Compound & Case & Theory & Remark & Isotropic hyperfine parameter a for ²⁷Al [MHz] & b(²⁷Al) = (A∥ − A_iso)/2 [MHz] \\
\hline
sapphire (Al2O3) & carbon–carbon defect pair (C_Al–C_O), charge 0, spin 1/2, about C1 symmetry, nucleus: Al with 5 O at 1.84 to 2.00 Å and 1 C at 2.06 Å, 2.06 Å from the atom with the most spin & hybrid DFT (HSE06) & the isotropic part lacks core polarization & 58.0 & 8.78 \\
wurtzite AlN & scandium–nitrogen defect pair (Sc_Al–N_i), charge +1, spin 1, about Cs symmetry, nucleus: Al with 4 N at 1.86 to 1.90 Å, 4.34 Å from the atom with the most spin, mean of 2 alike & PBEsol on HSE06 geometries & the isotropic part lacks core polarization & 4.47 & 0.64 \\